Simulation summary

LiPd in P-6m2 by r2SCAN -> net magnetic moment μ 0.00 μB per atom
Hf4Sn2CN in P-3m1 by PBEsol -> net magnetic moment μ 0.00 μB per atom
RhAuSn2 in P-3m1 by r2SCAN+rVV10 -> net magnetic moment μ 0.00 μB per atom
Ge5Se6 in C2/m by r2SCAN+rVV10 -> net magnetic moment μ 0.00 μB per atom
CaMn(CO3)2 in R-3 by r2SCAN+U -> net magnetic moment μ 0.00 μB per atom
Ca2CuIn3 in Cm by r2SCAN -> net magnetic moment μ 0.00 μB per atom
HfW2O8 (hafnium tungstate) in C2/m by optB86b-vdW -> net magnetic moment μ 0.00 μB per atom
C4O2N10 in P21/c by r2SCAN+rVV10 -> net magnetic moment μ 0.00 μB per atom